DFT results

DD-PBE0 on HSE06 geometries run on m-zirconium(IV) oxide, F–Ti defect pair (F_O–Ti_Zr), charge 0, spin 1/2, on the O site with 3 Zr at a mean 2.09 Å, about C1 symmetry, nucleus: Zr with 7 O at 2.06 to 2.29 Å, 3.38 Å from the atom with the most spin (remark: hardly checked against measurements for such a metal; the isotropic part is numerically unsure by about 3 MHz; the isotropic part lacks core polarization) finished: isotropic ⁹¹Zr hyperfine coupling a = -4.70 MHz
RPBE ΔSCF on r2SCAN+rVV10 geometries run on pristine copper (111) substrate, surface Cu atom (bonded to 9 Cu, and to O of the adsorbate; 0.1 Å above the adsorbate-free surface's top heavy atom) beside intact adsorbed BuPO3H2, coverage 0.67 per nm² (remark: its lab check passed, but had no case like this) finished: core-level Cu 2p3/2 binding energy (from the Fermi level, calibrated to one measured line) = 932.40 eV, core-level Cu 2p3/2 binding-energy shift (relative to the substrate's own line) = -0.41 eV
rev-vdW-DF2 run on amorphous InGaZnO4 with 6.9 OH per nm², band of the rock of CH3 bonded to Si (the highest in wavenumber of 3 such; 2 modes per cell) at the reacting site before the step O-H* + O-SiMe2(NMe2)* → (O)2SiMe2* + HNMe2 (earlier: SiMe2(NMe2)2 binds at O-H and loses NMe2 as HNMe2), 1.2 nm² cell (remark: not checked against measurements; one small patch, and a learned potential made the glass) finished: infrared intensity (per cell, field normal to the surface) = 0.4 km/mol
HSE06 on r2SCAN+rVV10 geometries run on barium-doped ZrO2, monoclinic P21/c polymorph, 6.25% cation-site substitution, 3.12% of O sites vacant as compensation, clamped to the polar phase's (001) plane at -2% biaxial strain, in its own lowest orientation, one quasi-random Zr30Ba2O62 cell (remark: not checked against measurements) finished: highest filled level relative to the polar Pca21 film's (aligned at the anions) = -0.13 eV, lowest empty level relative to the polar Pca21 film's (aligned at the anions) = -0.05 eV
DFT-r2SCAN run on Pt2Al3 (P-3m1), free-standing 0.21 nm thick (01-12) film, 3 atomic layers (remark: this method missed its lab check on elements' work functions; may not be converged in k-points) finished: work function = 4.77 eV
transition-state theory on r2SCAN+rVV10 run on a-SiCN:H with 21 at.% H (modeled as Si46N32C26H28), reaction Si-H + HCl → Si-Cl + H2 of one molecule with one Si-H bond, at one 1.5 Å bond picked as typical, with the attacked Si bonded to H at 1.50, C at 1.82, C at 1.84 and C at 1.88 Å, and the leaving H to 1 Si (remark: not checked against measurements; the glass is a bond-switching model; other bonds change too; no tunnelling or back reaction) finished: log10 of the prefactor in s⁻¹ (including the zero-point term, 25 °C) = 14.0, log10 of the prefactor in s⁻¹ (including the zero-point term, 400 °C) = 13.5, log10 of the prefactor in s⁻¹ (including the zero-point term, 900 °C) = 13.4
DFT-r2SCAN run on amorphous InGaZnO_x (In/Ga/Zn molar ratio 5/1/6), O atom (bonded to 1 In and 3 Zn; 3.14 Å from the defect) (the higher in shift of 2 such) at an O vacancy (charge 0; the missing O was bonded to 1 In, 1 Ga and 2 Zn; nearest metals Ga at 1.4 Å, Zn at 1.6 Å, Zn at 1.7 Å, In at 2.7 Å and Zn at 3.3 Å) (remark: not checked against measurements; a learned potential made the glass; with the core hole its sign may differ) finished: initial-state O 1s binding-energy shift (relative to its element's mean in the defect-free film) = 0.36 eV, initial-state O 1s binding-energy shift (relative to the same atom without the defect) = 0.00 eV
DFT-HSE06 run on α-quartz germanium(IV) oxide, Al–Y defect pair (Al_Ge–Y_Ge), in its lowest form at each charge (remark: not checked against measurements) finished: lowest principal value of the elastic dipole (positive if it expands the crystal) (charge 0) = -12.4 eV, middle principal value of the elastic dipole (positive if it expands the crystal) (charge 0) = 7.1 eV, highest principal value of the elastic dipole (positive if it expands the crystal) (charge 0) = 11.9 eV
DFT-r2SCAN run on rhodium monosilicide (Pnma), vacancy-mediated migration of Ta, on Rh's site, paired with a vacancy of Rh, axes b < a < c (remark: not checked against measurements; an upper bound; activation energies built on it missed their lab check) finished: migration barrier (along [010]) = 2.87 eV, upper bound on the migration barrier (within the (001) plane) = 3.06 eV, upper bound on the migration barrier (in all three dimensions) = 3.11 eV, top of the highest hop in which the guest moves (above the lowest guest-vacancy pair) = 2.14 eV
r2SCAN+rVV10 on rescaled r2SCAN geometries run on NiSi2 (Fm-3m), interstitial N, under 1 bar each of NH3 and H2, if no compound forms (remark: not checked against measurements) finished: log10 of the solubility in N atoms per host atom (100 °C) = -26.8, log10 of the solubility in N atoms per host atom (400 °C) = -13.9, log10 of the solubility in N atoms per host atom (800 °C) = -7.7
DD-PBE0 on r2SCAN geometries run on interstitial Be solute atom in organically modified silicate glass (SiCOH) with two methyl groups to every three Si, charge 0, mean over cells' lowest sites (remark: not checked against measurements; the glass is a bond-switching model) finished: solution energy (against a free Be atom) = -2.65 eV
DD-PBE0 on HSE06 geometries run on baddeleyite-type hafnium(IV) oxide, Pd dopant on a Hf site, charge -1, spin 1/2, about C1 symmetry, nucleus: O with 1 Pd at 1.97 Å and 2 Hf at 2.02 to 2.11 Å, 1.97 Å from the atom with the most spin finished: isotropic ¹⁷O hyperfine coupling a = -15.7 MHz, axial ¹⁷O hyperfine coupling b (A∥ = a + 2b) = -4.26 MHz, quadrupole coupling eQVzz/h of ¹⁷O = -6.10 MHz, net spin on the atom (in its Voronoi cell) = 0.021 electrons
BEEF-vdW on rev-vdW-DF2 geometries run on pristine (111) facet of Ni, ordered monolayer of the phosphonic acid C10H6F17O3P (R-PO(OH)2 → RPO3H* + ½ H2, R = 1H,1H,2H,2H-perfluorodecyl), 2.75 molecules per nm², 1 per cell (remark: not checked against measurements) finished: reaction energy per molecule (from the uncoated surface and the gas, negative if favourable) = -1.61 eV, work function of the uncoated surface = 5.28 eV
DFT-r2SCAN run on amorphous InGaZnO_x (In/Ga/Zn molar ratio 1/3/6), Ga atom (bonded to 4 O; 1.60 Å from the defect) at an O vacancy (charge +2; the missing O was bonded to 2 Ga and 1 Zn; nearest metals Ga at 1.6 Å, Ga at 2.0 Å, Zn at 2.4 Å, Ga at 3.3 Å and Zn at 3.3 Å) (remark: not checked against measurements; a learned potential made the glass; includes a lasting rearrangement of the glass; without the cell's charged background, about 0.2 eV higher per unit of positive charge; with the core hole its sign may differ) finished: initial-state Ga 1s binding-energy shift (relative to its element's mean in the defect-free film) = 0.47 eV, initial-state Ga 1s binding-energy shift (relative to the same atom without the defect) = 0.94 eV
ωB97X-D3(BJ) run on the product complex of the gas-phase ligand exchange Ta(CH3O)2(CH3)3 + Al(CH3)3 → Ta(CH3O)(CH3)4 + Al(CH3O)(CH3)2, singlet finished: entropy at 298 K and 1 bar relative to the separated reactants = -222.2 J/(mol K), O-Al distance (additional bond between the two reactants) = 1.83 Å, O-Al Mayer bond order (additional bond between the two reactants) = 0.62, total Hirshfeld charge on the first reactant's atoms = 0.11 e
rev-vdW-DF2 run on the reaction Rh(EtCp)(chd)* → Rh(EtCp)* + chd* on Rh(211) precovered with 11.2 H per nm², 1.78 nm² cell, chd: 1,3-cyclohexadiene finished: Rh-C distance in the transition state (breaking bond) = 2.37 Å, magnitude of the transition state's imaginary frequency (rigid slab) = 123 cm-1, net Bader charge on the adsorbate in the transition state = -0.06 e
DFT-HSE06 run on diamond cubic Si (Fd-3m), B on Si's site next to S on Si's site, net spin 0 μB at charge +1 and 1 μB at charge 0 (remark: such values missed their lab check) finished: relaxation energy (charge +1, from the geometry of charge 0) = 0.05 eV, Huang Rhys factor (charge +1, from the geometry of charge 0) = 1.5, effective phonon energy (charge +1, along the +1/0 configuration coordinate) = 30 meV, relaxation energy (charge 0, from the geometry of charge +1) = 0.04 eV, Huang Rhys factor (charge 0, from the geometry of charge +1) = 1.4, effective phonon energy (charge 0, along the +1/0 configuration coordinate) = 29 meV
HSE06 on r2SCAN geometries run on amorphous In-Ga-O with In:Ga = 1:1, O atom (bonded to 2 In and 1 Ga at 1.86 to 2.06 Å), defect-free, quenched sample 7 (remark: such values missed their lab check; a learned potential made the glass) finished: quadrupole coupling C_Q of ¹⁷O = 5.66 MHz
DFT-r2SCAN run on 4H-carborundum (P63mc), N–N defect pair (N_C–N_i), on the quasi-cubic site of C, net spin 0 μB at charge +2 and 1 μB at charge +1 (remark: the pair isn't bound at some charges; such barriers missed their lab check, and real ones can be far lower) finished: classical capture barrier from the configuration-coordinate curves (hole capture at charge +1) = 0.07 eV, Marcus capture barrier (hole capture at charge +1) = 0.07 eV
DFT-r2SCAN run on P on Si's site with added H near the interface of SiO2 on Si(001) (model 3), 3.4 Å into the Si from interface 1 (remark: one site in one model; not checked against measurements) finished: binding energy (positive if bound) relative to interstitial H 8.3 Å into the Si (Fermi level at the VBM of Si) = 0.23 eV, binding energy (positive if bound) relative to interstitial H 8.3 Å into the Si (Fermi level at mid-gap of Si) = 0.91 eV, binding energy (positive if bound) relative to interstitial H 8.3 Å into the Si (Fermi level at the CBM of Si) = 1.23 eV
HSE06 on r2SCAN geometries run on amorphous Ga-Zn-O with Ga:Zn = 1:5, Zn atom (with a share of the trapped electrons; neighbours O at 1.87 and 2.02 Å; nearest metal Zn at 2.44 Å; 3.09 Å from the defect) at interstitial H (charge -1; as a hydroxyl; nearest metals Zn at 2.4 Å, Zn at 2.5 Å, Zn at 2.5 Å, Zn at 2.8 Å and Zn at 3.1 Å) (remark: such values missed their lab check; a learned potential made the glass; it may ionize in a larger cell; metals trap two of the electrons, and in HSE06 such forms are almost never as stable as charge +1) finished: quadrupole coupling C_Q of ⁶⁷Zn = 37.8 MHz, field-gradient asymmetry η = 0.72
r2SCAN ΔSCF on r2SCAN+rVV10 geometries run on hexagonal La2O3(0001) hydroxylated to 10.0 OH groups/nm², O atom (in C4H13HfN2O; bonded to H and Hf; accepting an H bond from O) of the adsorbed product of the step O-Hf(NMe2)3* + H2O → O-Hf(NMe2)2(OH)* + HNMe2 (earlier: Hf(NMe2)4 binds at O-H and loses NMe2 as HNMe2), coverage 0.83 per nm² (remark: its lab check passed, but had no case like this; one of several forms of this termination; the surface is metastable, as it has a lower form; the substrate's O line converged slowly; the product may have lower forms; a little less sure, as it converged slowly) finished: core-level O 1s binding-energy shift (relative to the substrate's own line) = 2.29 eV, final-state (screening) part of the O 1s shift (relative to the substrate's own line) = 1.75 eV
rev-vdW-DF2 run on Co(CO)4 adsorbed on Co/Si-terminated CoSi(100) precovered with 5.1 CH3 per nm², 1.17 nm² cell (remark: a pose with a barely broken bond is lower; an adsorbed state may be short-lived; it may split as it lands) finished: net Bader charge on the adsorbate = -0.61 e, work function change on adsorption = 1.08 eV, highest harmonic wavenumber of the adsorbate = 2004 cm-1
DD-PBE0 on HSE06 geometries run on beta-Ga2O3 (C2/m), Fe on Ga's site next to Zr on Ga's site, charge +1, spin 5/2, on the Ga site with 6 O at a mean 2.00 Å and the Ga site with 6 O at a mean 2.00 Å, about C1 symmetry, nucleus: O with 2 Ga at 1.84 Å and 1 Fe at 1.96 Å, 1.96 Å from the atom with the most spin finished: isotropic ¹⁷O hyperfine coupling a = -15.6 MHz, axial ¹⁷O hyperfine coupling b (A∥ = a + 2b) = -1.85 MHz, quadrupole coupling eQVzz/h of ¹⁷O = 6.00 MHz, net spin on the atom (in its Voronoi cell) = 0.110 electrons
DFT-PBEsol run on rutile-phase TiO2 containing 2 La in place of Ti and 1 vacant O site per 16 formula units, lowest arrangement found, stress-free, space group P1, the ideal rutile cell's axes a ≤ b, single domain at 0 K and fixed strain (remark: the same calculation in r2SCAN+rVV10 missed its lab check; the rutile cell is partly reconstructed; the rutile cell can't hold a distortion that may lower it; a very soft mode makes the permittivity uncertain along one axis; the cell is polar, so this may be a frozen ferroelectric's response; undoped rutile TiO2 comes out much too soft) finished: mean static permittivity = 112, static permittivity along a = 69.8, static permittivity along b = 80.8, static permittivity along c = 186
RPBE//rev-vdW-DF2 run on AlH(CH3)2 adsorbed on Al-terminated RuAl(100) precovered with 1.9 chd per nm², 1.61 nm² cell, chd: 1,3-cyclohexadiene (remark: the same calculation in rev-vdW-DF2 missed its lab check on clean surfaces) finished: adsorption energy (negative if bound) = -1.02 eV
DFT-PBEsol run on Bi_2 on clean InP(110), lowest form found, unreacted with the surface (remark: the same calculation in r2SCAN+rVV10 missed its lab check) finished: binding energy per atom against isolated adatoms (positive if bound) = 0.34 eV, energy to detach one atom as an isolated adatom = 0.68 eV, binding energy per atom against free atoms (positive if bound) = 2.48 eV
PBE0-D3(BJ)//ωB97X-D3(BJ) run on vapor-phase conversion of TaH(CH3)2Cl2 and BH3 into TaH2(CH3)Cl2 and BH2CH3 by exchange of ligands (remark: not checked against measurements) finished: transition-state enthalpy at 298 K (relative to the separated reactants, singlet path, step 2 of 2) = -124.1 kJ/mol
HSE06 on r2SCAN geometries run on amorphous In-Zn-O with In:Zn = 1:1, O atom (bonded to 2 In and 2 Zn at 1.94 to 2.10 Å), defect-free, quenched sample 6 (remark: such values missed their lab check; a learned potential made the glass) finished: quadrupole coupling C_Q of ¹⁷O = -2.22 MHz
r2SCAN on HSE06 geometries run on zinc-blende gallium monoarsenide, Ga–Si defect pair (Ga_As–Si_As), charge 0, spin 1/2, about C1 symmetry, nucleus: Ga with 3 Ga at 2.39 to 2.52 Å, part of the defect and with the most spin (remark: sensitive to the k-mesh) finished: net spin on the atom (in its Voronoi cell) = 0.207 electrons
ωB97M-V/C-PCM//B3LYP-D4 run on the aqueous cleavage of the Si-N bond of Si(NHSiH3)2(NH2)-NH2 (a cluster model of silicon nitride) by water (helped by NH3), 3 further explicit waters, etchant at 1 mol/L, associative path (remark: this method missed its lab check; the change with temperature is unreliable; ωB97M-V's Si-N barriers are far below those from measured etch rates) finished: log10 of the Eyring rate per bond in s⁻¹ (80 °C, 1 mol/L of etchant) = -0.9
ωB97M-V/SMD//B3LYP-D4 run on fourth transition state in the aqueous cleavage of the B-O bond of B(OH)2-OSi(OH)3 (a cluster model of borosilicate glass) by HF, 1 further explicit water, etchant at 1 mol/L, associative path; at this point: B-O breaks finished: B-O Wiberg bond order (bond to the leaving group) = 0.30, intrinsic atomic orbital charge on the central B = 1.00 e, intrinsic atomic orbital charge on the leaving O = -0.83 e